First-principles data

hybrid DFT (HSE06) run on monoclinic As2Se3 [P21/c], Ir on As's site, on the 4e site with 3 Se neighbours at a mean 2.43 Å finished: distance between Ir and its nearest neighbor As in the -2 charge state = 2.43 Å, Δr(Ir) from the lattice site, q = -2 = 1.29 Å, distance between Ir and its nearest neighbor As in the -3 charge state = 2.39 Å, Δr(Ir) from the lattice site, q = -3 = 1.31 Å
DFT (r2SCAN) run on AlAs₈Ga₇ [F4̄3m], iridium atom occupying an aluminum lattice site, ordered phase of the alloy finished: distance between Ir and its nearest neighbor As in the -2 charge state = 2.39 Å, Δr(Ir) from the lattice site, q = -2 = 0.13 Å
DFT (r2SCAN) run on CuAu-ordered AlAs₂Ga, iridium atom occupying a gallium lattice site, ordered phase of the alloy finished: distance between Ir and its nearest neighbor As in the +2 charge state = 2.38 Å, Δr(Ir) from the lattice site, q = +2 = 0.06 Å, distance between Ir and its nearest neighbor As in the +1 charge state = 2.40 Å, Δr(Ir) from the lattice site, q = +1 = 0.04 Å